Computed values

Task: estimate the HSE result for Y7Ir16O45(BO3) (P31m).
Answer: calculated band gap Eg 0.26 eV

Q: What does HSE give for CaMg(AsO4)(OH) (P212121)?
A: The calculated band gap Eg is 5.97 eV.

Q: What does HSE give for BaSrLaAlO5 (Fmmm)?
A: The calculated band gap Eg is 4.93 eV.

Q: What does r²SCAN+rVV10 give for NaSbSe2 (Fd-3m)?
A: The calculated band gap Eg is 1.24 eV.
Experiment gives NaSbSe2 (Fm-3m) a band gap of 1.3 eV (298 K, approximate).

Q: What does r²SCAN+U give for WO2 (Pna2_1)?
A: The calculated band gap Eg is 1.16 eV.

Q: What does HSE give for AgGa11O12F12 (C2)?
A: The calculated band gap Eg is 2.43 eV.

Q: What does HSE give for NiSnO3 (R3c)?
A: The calculated band gap Eg is 3.03 eV.

Q: What does r²SCAN+rVV10 give for LiBa3LaTeO8 (Cmcm)?
A: The calculated band gap Eg is 3.31 eV.